formula & space group & functional & result \\
\hline
Hf15TiO32 & R3m & DFT-r2SCAN & total magnetic moment per atom 0.00 Bohr magnetons per atom \\
Ca$_2$MgN & R$\bar{3}$m & DFT-r2SCAN & r2SCAN resistivity of a square wire of width 8 nm at 300 K, including any spin-orbit correction 23.7 micro-ohm cm; Drude relaxation time at 300 K (r2SCAN, with any spin-orbit correction) 11.5 fs; phonon-limited resistivity at 77 K from the Ziman formula (r2SCAN, including any spin-orbit correction) 3.67 micro-ohm cm; plasma energy ħω_p calculated with r2SCAN, including any SOC shift 4.67 eV; phonon-limited TCR at 300 K (r2SCAN, including any SOC correction) 0.353 % per K; ρ$_{max}$/ρ$_{min}$ over directions (r2SCAN, SOC-corrected where applicable) 59.42 \\
ScMnCo$_4$Al$_2$ & P4/mmm & DFT-r2SCAN & average volume per atom 12.5 Å^3/atom \\
AgScSe$_2$ & R3m & r2SCAN+rVV10 & average volume per atom 23.4 Å^3/atom \\